clean Co(0001), surface Co atom (bonded to 9 Co, and to Al and Cl of the adsorbate; 0.1 Å above the adsorbate-free surface's top heavy atom) beside the adsorbed product of the step AlCl3 → AlCl2* + Cl*, coverage 1.19 per nm²; PBEsol ΔSCF on r2SCAN+rVV10 geometries (remark: its lab check passed, but had no case like this; the product may have lower forms; about the mean of a spin-split line); core-level Co 2p3/2 binding-energy shift (relative to the substrate's own line): -0.23 eV